Ni₂ZrSnO₆ (No. 146) by HSE06 hybrid DFT => calculated E_g 4.65 eV
Cs₂Mg₂Po₃ (No. 12) by r2SCAN shifted to the HSE06 gap + spin-orbit coupling => calculated energy difference ΔE (absorption onset minus band gap) 0.21 eV, direct absorption onset at α = 10 μm⁻¹ 2.73 eV, α_dir(589 nm) 3.6 per μm, ideal solar cell efficiency for a 0.5 μm thick absorber with direct absorption only 25.5 %
LaCu₆In₆ (No. 71) by r2SCAN meta-GGA => density of states at the Fermi level 0.24 per eV per atom
Ag2Be2F7 (C2/m) by r2SCAN meta-GGA => per-atom electron population of the occupied Ag(4d) states 9.6, silver 4d band centre (filled states only, valence band top at zero) -1.64 eV, per-atom electron population of the occupied F(2p) states 5.6, fluorine 2p band centre (filled states only, valence band top at zero) -4.05 eV
Ca2Ir3AgSn4 (P-4m2) by r2SCAN meta-GGA => Bader partial charge averaged over Ca sites 1.46 e, Bader partial charge averaged over Ir sites -1.43 e, Bader partial charge averaged over Ag sites -0.31 e, Bader partial charge averaged over Sn sites 0.42 e
mullite-type Bi₂Al₄O₉ by r2SCAN + spin-orbit coupling => r2SCAN band gap with spin-orbit coupling 3.13 eV
TlAlTe₂ (No. 140) by r2SCAN+rVV10 => slope of E_g versus pressure -75.7 meV/GPa, calculated slope of E_g versus the natural logarithm of volume 2.14 eV, calculated rate of change of the minimum vertical gap with the natural logarithm of volume 2.14 eV, K 28.3 GPa
Ca2Cu2In (Cmmm) by r2SCAN meta-GGA => R at λ = 450 nm 44 %, R at λ = 550 nm 61 %, R at λ = 633 nm 66 %, R at λ = 650 nm 67 %
RbTlSnCl₄ (No. 107) by r2SCAN+rVV10 => energy above hull (E_hull) 91 meV atom⁻¹, crystal binding energy relative to isolated atoms 3.16 eV atom⁻¹, mass per unit volume 3.81 g/cm³, spin-orbit-corrected formation energy per atom -1.433 eV atom⁻¹
CaAu₂ZnAl (No. 119) by r2SCAN meta-GGA => L* 90, a* (CIELAB colour) -2, CIELAB b* 6, CIELAB chroma C* 6
CsRbTiSe₂S (No. 12) by r2SCAN+rVV10 => electron band mass 4.10 m_e
Ca₂Pt₄Ga₃Al (No. 115) by r2SCAN meta-GGA => G 36.1 GPa, modulus of elasticity in tension 98.3 GPa, Poisson's ratio (μ) 0.36, mass per unit volume 9.85 g/cm³, K 119 GPa, universal anisotropy index A^U 0.55